Calculated properties

formula & symmetry & case & method & λe-ph \\
\hline
GaNdC & C2/m & - & linear response in r2SCAN & 0.23 \\
Cu3Ga & I4/mmm & - & linear response in r2SCAN & 0.30 \\
ZnTi2N & Cmcm & - & linear response in r2SCAN & 0.447 \\
Ni3Sn-type Al3La & P6_3/mmc & - & linear response in r2SCAN & 0.28 \\
Nb4N5 & I4/m & - & linear response in r2SCAN & 2.19 \\
Y4ZrN5 & C2/m & spin-orbit: if heavy & linear response in r2SCAN & 0.31 \\
InPt2Y & P6_3/mmc & - & linear response in r2SCAN & 0.44 \\
V3AlC2 & P63/mmc & - & linear response in r2SCAN & 0.27 \\
ZrGe2 & Cmcm & - & linear response in PBEsol & 0.30 \\
Sc5O6 & C2/m & - & linear response in r2SCAN & 0.595 \\
Al3RuY3Si2 & P-62m & - & linear response in r2SCAN & 0.21 \\
Ti6ON2 & Pnnm & spin-orbit: if heavy & linear response in r2SCAN & 0.27 \\